Calculated properties

antimony substituted on an Si site at the coincidence interface of Pnma NiSi(010) with Ta-terminated TaN(0001) in the WC structure, most compressed Si site substituted (one solute per 1.42 nm²), 5:19 commensurate cells, misorientation 7.4°, TaN strains 3.5% and -3% by DFT-r2SCAN (remark: not checked against measurements; an idealized interface, with no sites tried inside the TaN) → ΔE_seg from a substitutional site in bulk NiSi (negative = attractive) 0.63 eV
W_Ni at the (101) twin boundary of MnP-type NiSi, replacing the least crowded nickel atom, one solute atom for every 1.01 nm² by DFT-r2SCAN (remark: not checked against measurements) → ΔE_seg from a substitutional site in bulk NiSi (negative = attractive) -0.21 eV